First-principles data

* NaInS2 [R-3m]: r2SCAN+rVV10 B_0 56 GPa
* AlSb [P42/mnm]: r2SCAN B_0 48 GPa [experiment: AlSb (phase not stated): bulk modulus = 59.3 GPa (298 K, cubic, from single-crystal elastic constants)]
* Ga17Ru6Sc6 [Fm-3m, #225]: r2SCAN B_0 111 GPa
* SrCdAs2 [Pnma]: r2SCAN+rVV10 B_0 48 GPa
* ZnMn3C [Pm-3m, #221]: r2SCAN B_0 121 GPa
* Pd2Ta [I4/mmm, #139]: r2SCAN B_0 226 GPa
* Li4Zn3S5 [I-4m2]: r2SCAN B_0 61 GPa
* Al4Ga2Mg2O11 [C2/m, #12]: r2SCAN B_0 198 GPa
* Sc4KB6O2 [P-3m1, #164]: r2SCAN B_0 157 GPa
* Zr7Sc2N10 [P6_3/mmc, #194]: r2SCAN B_0 225 GPa
* Li2PtAl2 [R-3m]: r2SCAN B_0 86 GPa
* HgNa4Te2 [P4/mmm, #123]: r2SCAN B_0 22 GPa
* RuCoCaSi2 [P4/nmm, #129]: r2SCAN B_0 110 GPa
* Y2MoO6 [C2/c]: r2SCAN+U B_0 127 GPa
* Al3LaC3 [Pnma, #62]: r2SCAN B_0 147 GPa
* Ni2SrP4 [I4/mmm, #139]: r2SCAN B_0 112 GPa